Calculated properties

[LDA] GaAlN2 (P3m1, #156): a-axis lattice constant = 3.125 Å, lattice constant c = 10.11 Å, density = 4.844 g/cm3, nearest-neighbor distance averaged over all atoms = 1.899 Å
[PBE+U] Li3Ni3TeO8 (R-3m, #166): a-axis lattice constant = 6.007 Å, lattice constant c = 14.75 Å
[PBEsol] CdHgSSe (R3m), at 1 GPa: a-axis lattice constant = 4.210 Å, lattice constant c = 20.64 Å, density = 6.667 g/cm3, nearest-neighbor distance averaged over all atoms = 2.555 Å, shortest bond length from Hg to its first coordination sphere = 2.530 Å, maximum distance from Hg to its first-shell neighbors = 2.622 Å
[PBE] Y2Cr3Ge5 (C2/c, #15): a-axis lattice constant = 13.89 Å, b = 9.829 Å, lattice constant c = 5.688 Å, angle between the a and c axes of the conventional cell = 114.1 °